Simulation summary

crystal	space group	method	result
TiVPd	P4/nmm	r2SCAN	unscreened plasma energy of free electrons 3.16 eV; least unscreened plasma energy over polarisations 2.46 eV; lowest plasmon 9.69 eV; sunlight absorbed by an opaque piece 41 %; daylight through a 10 nm film 17 %; width of hyperbolic range 0.00 eV
Fe2SiO4	Pnma	r²SCAN+U	hole mass (along c) 23 m_e; hole mass (along b) 33 m_e